Calculated properties

Compound & Symmetry & System & experimental value & Method & Result \\
\hline
ordered Hf$_{0.5}$Zr$_{0.5}$O$_2$ & Pc, no. 7 & +1% uniaxial deformation along [100], cell otherwise fixed & - & MACE-MPA-0+D3(BJ) (machine-learned potential) & energy relative to the unstrained cell 1.142 meV/atom; uniaxial stress, positive in tension 3.105 GPa \\
HfLi$_2$F$_6$ & P$\bar{3}$1m, no. 162 & - & - & GW (G0W0 from PBE) & calculated smallest direct gap 11.85 eV \\
In2Ga3AlP6 & P3m1 & - & - & SevenNet-l3i5 (machine-learned potential) & bulk modulus 63 GPa \\
β-SnS & Cmcm & +2.4% uniaxial strain along [001], other dimensions held & unstrained SnS (orthorhombic, Pnma): hole mass = 0.95 m_e (density-of-states) & DFT (LDA) & hole mass (harmonic mean over directions) 0.124 m_e; energy relative to the unstrained cell 4.246 meV/atom; uniaxial stress, positive in tension 2.408 GPa \\